DFT results

r²SCAN+rVV10 run on OH-terminated amorphous SiO2 (4.1 OH/nm²), reaction O-H* + SiH3(NMe2) → O-SiH3* + HNMe2 (first ligand exchange), surface cell area 1.45 nm² (remark: one patch of a glass that a learned potential made) finished: length of the new Si-O bond in the product = 1.67 Å, length of the new H-O bond in the product = 0.97 Å
r²SCAN+rVV10 run on H/Si(100)-(2×1) with H-Si-Si-H dimers, etch step (*Si)2(*SiH)Si(OH) + H2O(g) + NH3(g) → (*Si)(*SiH)Si(OH)2 + *SiH + NH3(g) (H2O breaking the Si-Si back bond, with NH3 as the proton's relay), 1.18 nm² supercell finished: length of the new Si-O bond in the product = 1.65 Å, length of the new Si-H bond in the product = 1.49 Å